Simulation summary

| Compound | Symmetry | Method | DOS near E_F (about ±0.4 eV) [states/eV per atom] |
|---|---|---|---|
| PdSbSe | No. 198 | DFT-PBEsol | 0.405 |